According to BEEF-vdW, Ge_Ir in IrSn (P-3m1) (substituted fraction x = 1/18) (remark: doubtful: it includes the strain energy of another functional's geometry) has a substitution energy of 0.76 eV.

According to rev-vdW-DF2, I_Se in AuGaSe2 (P42/m) (substituted fraction x = 1/16) (remark: doubtful: it includes the strain energy of another functional's geometry) has a substitution energy of 0.99 eV.

At the PBEsol level, neutral He_i in K3Cu3P2 (R-3m) (32 atoms per supercell, pure elements as reference) shows a defect formation energy of 0.75 eV.

At the PBEsol level, MgCe2Ni2 (100) (P4/mbm) (3.7 Å thick) shows a surface energy of 1.34 J/m².